Computed values

Calculations on Ni₇Ge (Fm3̄m, #225) (ε_biax = +2.4% in the (001) plane) with MS1 yield a magnetic moment per atom of 0.5 μ_B/atom. Calculations on ZrVS3Se (P3m1) (on the lattice of ZrSnS3Se) with HSE06 hybrid DFT yield a magnetic moment per atom of 0.2 μ_B/atom. Calculations on PtCoNi₂Si₂ (P4mm, #99) (fixed PtPdNi₂Si₂ cell) with MVS yield a magnetic moment per atom of 0.1 μ_B/atom. Calculations on Sc3Co2Zn (P4/mmm) with HSE06 hybrid DFT yield a magnetic moment per atom of 0.1 μ_B/atom. With optB86b-vdW+U, we obtain for VSnO4 (I41md) a magnetic moment per atom of 0.2 μ_B/atom. Calculations on TaCoIrAl (Pmmm, #47) with GGA-PBEsol yield a magnetic moment per atom of 0.1 μ_B/atom. Calculations on CsRb₂MnO₄ (I4̄, #82) with GGA-PBEsol yield a magnetic moment per atom of 0.2 μ_B/atom. With HSE06 hybrid DFT, we obtain for gamma′-Ni3Al (Pm-3m) (+1% uniaxial strain along [001]) a magnetic moment per atom of 0.3 μ_B/atom. As measured, unstrained Ni3Al (Pm-3m) has a saturation moment per atom of 0.0563 μB (magnetization measurement). With SOGGA, we obtain for CrMn₂Ga (Fm3̄m, #225) (ε_biax = +1.2% in the (001) plane) (remark: doubtful) a magnetic moment per atom of 0.3 μ_B/atom. With WC, we obtain for FeSn₂ (I4/mcm, #140) (remark: not the ground state) a magnetic moment per atom of 0.5 μ_B/atom. Calculations on MnCoNi₄ (Pmmm, #47) with GGA-PBEsol yield a magnetic moment per atom of 0.9 μ_B/atom. Calculations on Fe3NiB2 (Fmm2) with PBEsol+SOC yield a magnetic moment per atom of 1.0 μ_B/atom. Calculations on La2Co2PbSi (P4mm) (on the lattice of La2Co2GeSi) with DFT-LDA yield a magnetic moment per atom of 0.1 μ_B/atom. Calculations on Na2Fe2OTe2 (I4/mmm) (on the lattice of Na2Fe2OSe2) with r2SCAN meta-GGA yield a magnetic moment per atom of 1.1 μ_B/atom. Calculations on Mn₃AgAs (P4̄m2, #115) with r2SCAN meta-GGA yield a magnetic moment per atom of 0.0 μ_B/atom. With vdW-DF-cx, we obtain for Ti₂FeB₆ (R3̄m, #166) a magnetic moment per atom of 0.3 μ_B/atom. With HSE03, we obtain for TiMnTe₄ (P3̄m1, #164) (under +1.5% shear between [112̄0] and [0001]) a magnetic moment per atom of 0.5 μ_B/atom. With PBEsol+SOC, we obtain for NaFeSe3 (R-3) a magnetic moment per atom of 0.0 μ_B/atom. Calculations on VZn₃ (Cmcm, #63) with WC yield a magnetic moment per atom of 0.2 μ_B/atom. With GGA-PBEsol, we obtain for NiCu₂Al (P4/mmm, #123) (fixed TiCu₂Al cell) a magnetic moment per atom of 0.0 μ_B/atom. Calculations on Ru₂Co₃Ag (P4/mmm, #123) with vdW-DF2 yield a magnetic moment per atom of 0.6 μ_B/atom. With AM05, we obtain for Co₂Ni₂GePb (P4mm, #99) a magnetic moment per atom of 0.2 μ_B/atom. With GGA-PBEsol, we obtain for Hf3VCN3 (I4mm) (remark: not the ground state) a magnetic moment per atom of 0.1 μ_B/atom. With r2SCAN+SOC, we obtain for MnCu (P4/mmm) a magnetic moment per atom of 0.0 μ_B/atom.